{"compound": "PdPtS2", "space_group": "Pmmm, No. 47", "method": "r²SCAN", "magnetic moment per atom [μB per atom]": 0.00}
{"compound": "CsGaSbBr7", "space_group": "Cm", "method": "at 0 K, r2SCAN+rVV10", "maximum rij^S [pm/V]": 8.49, "largest product of refractive index cubed and clamped Pockels coefficient [pm/V]": 54.1, "constant-strain n³r normalised by the permittivity along the field for the most favourable direction [pm/V]": 7.82}
{"compound": "KMn4SbSe3", "space_group": "I4mm", "method": "r2SCAN+rVV10", "theoretical density [g/cm^3]": 4.65, "E_compound − E_competing phases [meV atom⁻¹]": 84, "energy of cohesion [eV/atom]": 3.62, "D(EF) [per eV per atom]": 0.16}
{"compound": "MnVTe2", "space_group": "P-3m1", "method": "HSE", "calculated electronic band gap [eV]": 1.37}
{"compound": "La2AcTl", "space_group": "P42/mmc, No. 131", "method": "r2SCAN+rVV10", "ΔHf [eV/atom]": -0.28}
{"compound": "BeGa2O4", "space_group": "I-42d, No. 122", "method": "r²SCAN", "calculated electronic band gap [eV]": 3.57}
{"compound": "BaBiI", "space_group": "P4/nmm, No. 129", "method": "r²SCAN", "minimum plasma frequency over polarization directions [eV]": 0.15, "α_sol (flat surface) [%]": 45, "plasmonic quality factor −ε1/ε2 at 633 nm": 0.00, "reflectance (633 nm) [%]": 64, "visible light transmittance of a film 10 nm thick [%]": 85}
{"compound": "TlTaS2", "space_group": "P63/mmc, No. 194", "method": "GGA-PBEsol", "magnetic moment per atom [μB per atom]": 0.00}